DFT results

formula & case & theory & remark & average reaction energy from zero to this coverage [eV] \\
\hline
initially clean diamond(100)-(2×1) with symmetric dimers after adsorption of 2.0 Cl atoms per nm² & reaction HCl(g) → Cl(surface) + 1/2 H2(g), 1.01 nm² cell & RPBE//r²SCAN+rVV10 & r2SCAN+rVV10 missed its lab check on metals; r2SCAN+rVV10's magnetism here may be an artefact & -0.78 \\